Simulation summary

Calculations on Sn_4 on single-layer MoS2 (most stable flat-lying geometry) with r2SCAN+rVV10 yield a d_min(Sn-Sn) in the cluster of 2.82 Å, a shortest interatomic distance to S in the surface of 2.77 Å, a Bader charge transfer from the cluster to the support (positive when the cluster loses electrons) of 0.37 e, a Hirshfeld net spin population N↑ − N↓ of the cluster of 0.0 μ_B and a cluster/support interaction energy with the isolated cluster kept at its adsorbed geometry (positive for attraction) of 1.00 eV. With DFT-PBEsol, we obtain for a 5-atom Sn cluster on bare cubic TaN(100), distorted (lowest flat-lying form) (remark: a soft, vacancy-free slab, unlike the real crystal) a d_min(Sn-Sn) in the cluster of 2.84 Å, a shortest interatomic distance to N in the surface of 2.30 Å, a Bader charge transfer from the cluster to the support (positive when the cluster loses electrons) of -0.46 e, a Hirshfeld net spin population N↑ − N↓ of the cluster of 0.0 μ_B and a cluster/support interaction energy with the isolated cluster kept at its adsorbed geometry (positive for attraction) of 7.66 eV. With r2SCAN+rVV10, we obtain for a 3-atom Sn cluster on Si(111), with one H on each top Si atom (lowest flat-lying form) a d_min(Sn-Sn) in the cluster of 2.83 Å, a shortest interatomic distance to H in the surface of 3.15 Å, a Bader charge transfer from the cluster to the support (positive when the cluster loses electrons) of 0.07 e, a Hirshfeld net spin population N↑ − N↓ of the cluster of 1.9 μ_B and a cluster/support interaction energy with the isolated cluster kept at its adsorbed geometry (positive for attraction) of 0.31 eV. With r2SCAN+rVV10, we obtain for a 4-atom Sn cluster on Cu(111) (lowest flat-lying form) a d_min(Sn-Sn) in the cluster of 3.03 Å, a shortest interatomic distance to Cu in the surface of 2.57 Å, a Bader charge transfer from the cluster to the support (positive when the cluster loses electrons) of 0.73 e, a Hirshfeld net spin population N↑ − N↓ of the cluster of 0.0 μ_B and a cluster/support interaction energy with the isolated cluster kept at its adsorbed geometry (positive for attraction) of 7.26 eV. Calculations on 6-atom Sn cluster supported on α-cristobalite SiO2(101) with a single-silanol density of 4.9 nm⁻² (most stable isomer not lying flat on the surface) with r2SCAN+rVV10 yield a d_min(Sn-Sn) in the cluster of 2.86 Å, a shortest interatomic distance to H in the surface of 2.95 Å, a Bader charge transfer from the cluster to the support (positive when the cluster loses electrons) of 0.13 e, a Hirshfeld net spin population N↑ − N↓ of the cluster of 0.0 μ_B and a cluster/support interaction energy with the isolated cluster kept at its adsorbed geometry (positive for attraction) of 0.61 eV. Calculations on adsorbed Sn cluster of size n = 3 on Ru(0001) (most stable flat-lying geometry) with r2SCAN+rVV10 (remark: the program warned about an electronic state) yield a d_min(Sn-Sn) in the cluster of 3.13 Å, a shortest interatomic distance to Ru in the surface of 2.66 Å, a Bader charge transfer from the cluster to the support (positive when the cluster loses electrons) of 0.84 e, a Hirshfeld net spin population N↑ − N↓ of the cluster of 0.0 μ_B and a cluster/support interaction energy with the isolated cluster kept at its adsorbed geometry (positive for attraction) of 9.39 eV.